DFT results

When AgGaS2 (I-42d) is measured, the formation enthalpy is -302.8 kJ/mol (298 K, EMF). When chalcopyrite AGS is calculated with PET-MAD-S 1.6 (machine-learned potential), the E_f is -0.66 eV atom⁻¹.
We ran PBEsol on ordered MoGe0.5Si1.5 (space group P4/mmm, No. 123) and found that its E_f is -0.50 eV atom⁻¹.
We ran SevenNet-l3i5 (machine-learned potential) on ordered ZnS0.8Te0.2 (space group I-4, No. 82) and found that its E_f is -0.71 eV atom⁻¹.
In experiments on ZrB2 (P6/mmm), the formation enthalpy is -73.8 kcal/mol (298 K). We ran HSE06 on AlB2-type ZrB2 (space group P6/mmm) (remark: doubtful: it includes the strain energy of another functional's geometry) and found that its E_f is -1.11 eV atom⁻¹.
When ScVO3 (space group R3c, No. 161) is calculated with r2SCAN+D3(BJ)-ATM, the E_f is -3.25 eV atom⁻¹.
We ran r²SCAN on InAlTe3 (space group R3c, No. 161) and found that its E_f is -0.37 eV atom⁻¹.
We ran r²SCAN on BeZnSi2Sb4 (space group I-4, No. 82) and found that its E_f is 0.01 eV atom⁻¹.
We ran PBEsol on YSc2In3S6 (space group C2/m) and found that its E_f is -1.38 eV atom⁻¹.
When SrRh3Ga2 (space group P6/mmm, No. 191) is calculated with PET-OMat-S (machine-learned potential), the E_f is -0.62 eV atom⁻¹.
We ran SevenNet-l3i5 (machine-learned potential) on TlMgZnBO3Br2 (space group R3, No. 146) and found that its E_f is -1.85 eV atom⁻¹.
We ran r²SCAN on WVSiGe (space group Pmm2, No. 25) and found that its E_f is -0.02 eV atom⁻¹.
We ran r2SCAN+SOC on HfV3C2N2 (space group Pmmm, No. 47) and found that its E_f is -0.96 eV atom⁻¹.
We ran HSE06 on ordered Sn0.25Ge0.75 (space group Cmcm, No. 63) (remark: doubtful: it includes the strain energy of another functional's geometry) and found that its E_f is 0.04 eV atom⁻¹.
We ran LDA on Cu2TiTe3 (space group Imm2, No. 44) (remark: doubtful: it includes the strain energy of another functional's geometry) and found that its E_f is -0.17 eV atom⁻¹.
When K4GaB3C4 (space group Imm2) is calculated with HSE06, the E_f is 0.44 eV atom⁻¹.
We ran LDA on Ge2PtS6 (space group C2/m, No. 12) (remark: doubtful: it includes the strain energy of another functional's geometry) and found that its E_f is -0.46 eV atom⁻¹.
When Mg3RhAg2 (space group P4/mmm) is calculated with HSE06 (remark: doubtful: it includes the strain energy of another functional's geometry), the E_f is -0.39 eV atom⁻¹.
When strontium mononitride (SrN) (space group C2/m, No. 12) is calculated with HSE06, the E_f is -0.42 eV atom⁻¹.
When AuNO2F6 (space group P2/m) is calculated with SevenNet-0+D3(BJ) (machine-learned potential), the E_f is -0.75 eV atom⁻¹.
When GaAl4N2P3 (space group I-4m2) is calculated with HSE06, the E_f is -0.71 eV atom⁻¹.
When BaSrBiTaO6 (space group Cm) is calculated with HSE06, the E_f is -2.56 eV atom⁻¹.
When HfPbO4 (space group Pmmm, No. 47) is calculated with PBEsol, the E_f is -2.25 eV atom⁻¹.
When BaZnSn (space group P6_3/mmc, No. 194) is calculated with r2SCAN-L (remark: doubtful: it includes the strain energy of another functional's geometry), the E_f is -0.62 eV atom⁻¹.
When SrCo2GeP (space group I4mm, No. 107) is calculated with HSE06 (remark: doubtful: it includes the strain energy of another functional's geometry), the E_f is -0.42 eV atom⁻¹.
We ran BEEF-vdW on ordered Sr0.25Ca0.75S (space group Cmmm, No. 65) and found that its E_f is -2.27 eV atom⁻¹.
We ran SevenNet-0 (machine-learned potential) on CaNbB4 (space group P6/mmm, No. 191) and found that its E_f is -0.65 eV atom⁻¹.
When KRbCdZn2Se4 (space group Cm) is calculated with AM05 (remark: doubtful: it includes the strain energy of another functional's geometry), the E_f is -0.82 eV atom⁻¹.
When BaRhAl4Si2 (space group P4/mmm, No. 123) is calculated with MS2, the E_f is -0.50 eV atom⁻¹.
We ran PET-OMat-S (machine-learned potential) on ordered In0.4Ga0.6Sb (space group Imm2, No. 44) and found that its E_f is -0.12 eV atom⁻¹.
In experiments on LiCN (Pnma), the formation enthalpy is -121 kJ/mol. We ran PBEsol on lithium cyanide (LiCN) (space group Pmmn, No. 59) and found that its E_f is -0.18 eV atom⁻¹.
We ran PET-OMAD-S (machine-learned potential) on RhAgCu4 (space group P4/mmm) and found that its E_f is 0.08 eV atom⁻¹.
When Ru4CoAl5 (space group P4/mmm, No. 123) is calculated with HSE06 (remark: doubtful: it includes the strain energy of another functional's geometry), the E_f is -0.75 eV atom⁻¹.